Computed values

Within HSE, a (100) film of CsRbCaCl4 (about 8 Å thick) is found to have a theoretical band gap of 5.68 eV.
Bismuth replacing antimony (BiSb) in rhombohedral Mg8LaSb6 (R-3, No. 148) (on 1 of 12 sublattice sites) was studied in HSEsol, where its density of states within about 0.4 eV of the Fermi level equals 0.182 states/eV per atom.
Within r²SCAN, orthorhombic TaRuSi (Pnma, No. 62) is found to have a density of states within about 0.4 eV of the Fermi level of 0.562 states/eV per atom.
monoclinic PtPd8As2 (C2/m, No. 12) was studied in HSE, where its theoretical band gap equals 0.00 eV.
tetragonal Ac4Cu4O4SeS3 (I4mm, No. 107) was studied in r²SCAN, where its theoretical band gap equals 1.96 eV.
Within SevenNet-l3i5 (machine-learned potential), monoclinic Co3CuNi4 (P2/m, No. 10) is found to have a formation energy of 0.01 eV/atom.
Within r²SCAN, a neutral aluminum-on-gallium antisite (AlGa) in tetragonal BaZnGa2Al (I-4m2, No. 119) (25-atom supercell) is found to have a mean outward shift of the defect site's first shell of neighbours of 0.016 Å and a largest shift of a host atom of 0.042 Å.
Within GGA-PBEsol, indium replacing magnesium (InMg) (site 1 of 3) in monoclinic Mg5YAg6 (P2/m, No. 10) (x_In = 10%) is found to have a density of states within about 0.4 eV of the Fermi level of 0.335 states/eV per atom.
rhombohedral Ir4Rh (R-3m, No. 166) was studied in r²SCAN, where its density of states within about 0.4 eV of the Fermi level equals 0.983 states/eV per atom.
orthorhombic Ru2Ni3Pt5Pd2 (Imm2, No. 44) was studied in HSE (remark: doubtful: the cells may be in different spin or electronic states, so their differences needn't come from the stated change), where its density of states within about 0.4 eV of the Fermi level equals 0.570 states/eV per atom.
Within r2SCAN+SOC, the trigonal platinum monoboride(10-10) surface (P-3m1, No. 164) (10.6 Å thin film) is found to have a density of states within about 0.2 eV of the Fermi level of 0.246 states/eV per atom.
A neutral oxygen monovacancy (VO) (next to 1 Ir and 5 Li) in triclinic Li3IrO4 (P-1, No. 2) (32-atom supercell, elemental reference states) was studied in LAK (remark: doubtful: it includes the strain energy of another functional's geometry), where its formation energy equals 3.70 eV.
rhombohedral Mo3AsP2 (R32, No. 155) was studied in RPA@r2SCAN, where its formation energy equals -0.52 eV/atom.
the monoclinic Ba2HgPSb(010) surface (P2_1/m, No. 11) (11.7 Å thin film) was studied in r²SCAN, where its theoretical band gap equals 0.79 eV.
Within r2SCAN+D3(BJ), monoclinic ordered Al0.75In0.25Se (Cm, No. 8) is found to have a volume of 26.0 Å³/atom.
orthorhombic MgPdCuO4 (Imma, No. 74) was studied in SCAN+rVV10, where its largest spin moment on one atom equals 0.672 μB.
The (101) surface of BaSr2In3 (P4/mmm) (7.7 Å film) was studied in optB88-vdW, where its density of states within about 0.2 eV of the Fermi level equals 0.637 states/eV per atom.
FeCo3Ga2 (P-3m1) was studied in HSE, where its density of states within about 0.4 eV of the Fermi level equals 0.475 states/eV per atom, its spin polarisation near the Fermi level equals -46.13 % and its largest spin moment on one atom equals 3.262 μB.
Within r²SCAN, a neutral Pd-on-Ag antisite in Zr4PdAg (P4/mmm) (24-atom cell) is found to have a density of states within about 0.4 eV of the Fermi level of 0.616 states/eV per atom.
Within HSE, Ag substituting for Ni in Ir2CoNiAl4 (P4/mmm) (1 in 4) is found to have a density of states within about 0.4 eV of the Fermi level of 0.210 states/eV per atom, a spin polarisation near the Fermi level of 28.43 %, a net spin moment of the cell of 4.449 μB and a largest spin moment on one atom of 1.480 μB.
Within r2SCAN0, SrCaGeS4 (Fdd2) (remark: doubtful: it includes the strain energy of another functional's geometry) is found to have an energy of mixing from Ca2GeS4 and Sr2GeS4 in the Fddd structure of -0.831 meV/atom.
Nitrogen replacing sulfur (NS) (8-fold site) in hexagonal Rb6HgS4 (P6_3mc, No. 186) (on 1 of 16 sublattice sites) was studied in HSE (remark: doubtful: it includes the strain energy of another functional's geometry), where its substitution energy equals 5.14 eV.
tetragonal ZrTa2Si2 (P4/mbm, No. 127) was studied in HISS, where its density of states within about 0.4 eV of the Fermi level equals 0.203 states/eV per atom.
A neutral antimony-on-phosphorus antisite (SbP) in monoclinic Sc6AsP2Sb3 (C2/m, No. 12) (36-atom supercell) was studied in DFT-LDA, where its density of states within about 0.4 eV of the Fermi level equals 0.252 states/eV per atom.
Within HSE, hexagonal Ti4AuAsN2 (P-6m2, No. 187) is found to have a density of states within about 0.4 eV of the Fermi level of 0.339 states/eV per atom.
Within PET-MAD-S 1.6 (machine-learned potential), the orthorhombic NbNiGe(100) surface (Pnma, No. 62) (12.5 Å thin film) is found to have a surface energy of 2.73 J/m2.
Within HISS, orthorhombic La3IrO7 (Cmcm, No. 63) is found to have a magnetic moment of 0.18 μB/atom.
orthorhombic W2Ir5Pt (Amm2, No. 38) was studied in HSE, where its density of states within about 0.4 eV of the Fermi level equals 0.499 states/eV per atom.
The (100) surface of MoCoNi2 (I4/mmm) (7.0 Å film) was studied in HSE, where its work function equals 4.59 eV.
Within GGA-PBEsol, tetragonal Hf8Sn (I4/mmm, No. 139) is found to have a density of states within about 0.2 eV of the Fermi level of 1.007 states/eV per atom, a shear modulus (Hill average) of 49.73 GPa, a Young's modulus (Hill average) of 129.8 GPa, an elastic constant C11 of 185.0 GPa, an elastic constant C12 of 58.00 GPa and an elastic constant C13 of 90.52 GPa.
Mg2AuIn (P4/mmm) was studied in r2SCAN+SOC, where its density of states within about 0.4 eV of the Fermi level equals 0.321 states/eV per atom.
ScAu3 (Pmmn) was studied in PET-OMat-S (machine-learned potential), where its bulk modulus equals 119 GPa.